{"formula": "Hf₄TiC₅", "sg": "I4/m, no. 87", "xc": "DFT-PBEsol", "density of states within about 0.2 eV of the Fermi level [states/eV per atom]": 0.140, "shear modulus (Hill average) [GPa]": 188.5, "Young's modulus (Hill average) [GPa]": 451.6, "elastic constant C11 [GPa]": 522.4, "elastic constant C12 [GPa]": 118.3, "elastic constant C13 [GPa]": 106.8}
{"formula": "Ti4GaGeN2", "sg": "P-6m2", "xc": "DFT-HSE06", "density of states within about 0.2 eV of the Fermi level [states/eV per atom]": 0.357}
{"formula": "CaSc₄Pd₅", "sg": "P4/mmm, no. 123", "xc": "DFT-PBEsol", "density of states within about 0.2 eV of the Fermi level [states/eV per atom]": 0.573}
{"formula": "(100)-oriented NbZnGa surface", "sg": "P4/nmm, no. 129", "case": "9.2 Å thick layer", "xc": "HISS", "density of states within about 0.2 eV of the Fermi level [states/eV per atom]": 0.435}
{"formula": "Ti3SiC", "case": "(001) film, about 12 Å thick (on the ordered crystal's own axes)", "xc": "DFT-HSE06", "density of states within about 0.2 eV of the Fermi level [states/eV per atom]": 0.530}
{"formula": "TaPd5Zn4", "sg": "P4/mmm", "case": "(110) surface, 6.0 Å film", "xc": "DFT-PBEsol", "density of states within about 0.2 eV of the Fermi level [states/eV per atom]": 0.372}
{"formula": "V₂CS₂", "sg": "P3̄m1, no. 164", "case": "free-standing 2D crystal, 3L", "xc": "rVV10", "density of states within about 0.2 eV of the Fermi level [states/eV per atom]": 0.363}
{"formula": "(010)-oriented Ti₃C₂N surface", "sg": "Immm, no. 71", "case": "10.6 Å thick layer", "xc": "r2SCAN-L", "density of states within about 0.2 eV of the Fermi level [states/eV per atom]": 0.209}
{"formula": "(100)-oriented Co₃Pd surface", "sg": "I4/mmm, no. 139", "case": "3.6 Å thick layer", "xc": "DFT-r2SCAN", "density of states within about 0.2 eV of the Fermi level [states/eV per atom]": 0.767, "spin polarisation near the Fermi level [%]": -62.55, "largest spin moment on one atom [μB]": 2.121}
{"formula": "MnSnSe₄", "sg": "P2/m, no. 10", "xc": "TASK", "density of states within about 0.2 eV of the Fermi level [states/eV per atom]": 0.151, "spin polarisation near the Fermi level [%]": 87.61, "largest spin moment on one atom [μB]": 3.771}
{"formula": "HfSeTe", "sg": "Pm, no. 6", "case": "free-standing 2D crystal, number of layers: 1", "xc": "r2SCAN+rVV10+SOC", "density of states within about 0.2 eV of the Fermi level [states/eV per atom]": 0.122}
{"formula": "La4BBrCl4", "sg": "C2/m", "case": "(100) surface, 8.6 Å film", "xc": "PBEsol+D3(BJ)", "density of states within about 0.2 eV of the Fermi level [states/eV per atom]": 0.470}
{"formula": "Fe6Co5Ni", "case": "(10-10) film, about 10 Å thick ({211} on the underlying cubic axes), with Ru for the outermost Fe", "xc": "BEEF-vdW", "remark": "doubtful: the cells may differ in a second way, such as a distortion that only some of them made, so their differences needn't come from the stated change", "density of states within about 0.2 eV of the Fermi level [states/eV per atom]": 0.880, "spin polarisation near the Fermi level [%]": -28.66}
{"formula": "Co₃Zn₂Ge₂", "case": "thin film exposing the (0001) face, ≈13-Å-thick layer, indices in the ordered crystal's lattice basis", "xc": "DFT (LDA)", "density of states within about 0.2 eV of the Fermi level [states/eV per atom]": 0.623}
{"formula": "(0001)-oriented Mg₂In₇ surface", "sg": "P3̄1m, no. 162", "case": "21.9 Å thick layer", "xc": "BEEF-vdW", "remark": "doubtful: the k-mesh, or the interpolation on it, may be too coarse", "density of states within about 0.2 eV of the Fermi level [states/eV per atom]": 0.381}
{"formula": "(112̄0)-oriented Ir₂Co₅ surface", "sg": "R3̄m, no. 166", "case": "5.2 Å thick layer", "xc": "optB88-vdW", "density of states within about 0.2 eV of the Fermi level [states/eV per atom]": 1.414, "spin polarisation near the Fermi level [%]": -22.90, "largest spin moment on one atom [μB]": 1.833}
{"formula": "Ca3Sc2HfAs6", "sg": "C2/m", "case": "(010) surface, 5.9 Å film", "xc": "r2SCAN+SOC", "density of states within about 0.2 eV of the Fermi level [states/eV per atom]": 0.542}
{"formula": "(110)-oriented rutile-type ruthenium oxide surface", "case": "12.6 Å thick layer", "xc": "DFT-PBEsol", "density of states within about 0.2 eV of the Fermi level [states/eV per atom]": 0.655}
{"formula": "Bi2Te3-type diindium tritelluride", "case": "free-standing 2D crystal, 3L", "xc": "r2SCAN+D3(BJ)", "remark": "doubtful", "density of states within about 0.2 eV of the Fermi level [states/eV per atom]": 0.269}
{"formula": "(010)-oriented TiMo₃ surface", "sg": "P2₁/m, no. 11", "case": "6.6 Å thick layer", "xc": "DFT-PBEsol", "density of states within about 0.2 eV of the Fermi level [states/eV per atom]": 1.049}
{"formula": "(101̄0)-oriented Hf₂Mn₃Ga surface", "sg": "P6₃/mmc, no. 194", "case": "4.2 Å thick layer", "xc": "DFT-HSE06", "density of states within about 0.2 eV of the Fermi level [states/eV per atom]": 0.622, "spin polarisation near the Fermi level [%]": 11.03, "largest spin moment on one atom [μB]": 4.321}
{"formula": "(110)-oriented MnAuCuAl surface", "sg": "F4̄3m, no. 216", "case": "8.6 Å thick layer", "xc": "DFT-r2SCAN", "density of states within about 0.2 eV of the Fermi level [states/eV per atom]": 0.344, "largest spin moment on one atom [μB]": 4.201}
{"formula": "(100)-oriented Ti₃Zr₂C₂N₃ surface", "sg": "C2/m, no. 12", "case": "4.5 Å thick layer", "xc": "vdW-DF-cx", "density of states within about 0.2 eV of the Fermi level [states/eV per atom]": 0.573}
{"formula": "HfTe", "sg": "P4/nmm, no. 129", "case": "free-standing 2D crystal, 2L", "xc": "MS0", "density of states within about 0.2 eV of the Fermi level [states/eV per atom]": 0.681}
{"formula": "ErHCl", "sg": "R-3m", "xc": "rVV10", "density of states within about 0.2 eV of the Fermi level [states/eV per atom]": 2.430, "spin polarisation near the Fermi level [%]": -93.93, "largest spin moment on one atom [μB]": 2.544}
{"formula": "ZrTi3C2S2", "sg": "P3m1", "case": "(11-20) surface, 6.5 Å film", "xc": "DFT-PBEsol", "density of states within about 0.2 eV of the Fermi level [states/eV per atom]": 0.575}
{"formula": "(101̄1)-oriented RuPt surface", "sg": "R3̄m, no. 166", "case": "7.0 Å thick layer", "xc": "r2SCAN+SOC", "density of states within about 0.2 eV of the Fermi level [states/eV per atom]": 1.129}
{"formula": "Hf₄AlP", "sg": "I422, no. 97", "xc": "DFT-PBEsol", "density of states within about 0.2 eV of the Fermi level [states/eV per atom]": 0.415, "shear modulus (Hill average) [GPa]": 91.77, "Young's modulus (Hill average) [GPa]": 225.8, "elastic constant C11 [GPa]": 233.5, "elastic constant C12 [GPa]": 92.40, "elastic constant C13 [GPa]": 83.40}
{"formula": "CaLaYAg", "sg": "P4mm", "case": "(110) surface, 10.2 Å film", "xc": "GAM", "density of states within about 0.2 eV of the Fermi level [states/eV per atom]": 1.351}
{"formula": "Co2PtNi2", "case": "(10-11) film, about 9 Å thick (on the ordered crystal's own axes), with Pd for the outermost Co", "xc": "DFT-PBEsol", "density of states within about 0.2 eV of the Fermi level [states/eV per atom]": 1.315, "spin polarisation near the Fermi level [%]": -61.72, "largest spin moment on one atom [μB]": 1.885}
{"formula": "(112̄0)-oriented AlB2-type ScZn₂ surface", "case": "8.6 Å thick layer", "xc": "DFT-r2SCAN", "density of states within about 0.2 eV of the Fermi level [states/eV per atom]": 1.035}
{"formula": "(100)-oriented Au₂Ag surface", "sg": "Pnma, no. 62", "case": "8.7 Å thick layer", "xc": "DFT-HSE06", "remark": "doubtful", "density of states within about 0.2 eV of the Fermi level [states/eV per atom]": 0.242}